Crystal & Space group & Method & Magnetic moment per atom [μB per atom] \\
\hline
strontium beryllium nitride SrBe2N2 & I4/mcm, #140 & r²SCAN & 0.00 \\
lanthanum tin silicide La3SnSi & Cmmm, #65 & r2SCAN+rVV10 & 0.00 \\
Au-Hg-In-Sn compound Au2HgIn2Sn & R3m, #160 & r²SCAN & 0.00 \\
Mo-Cu-Zn compound MoCuZn2 & P4/mmm, #123 & r²SCAN & 0.00 \\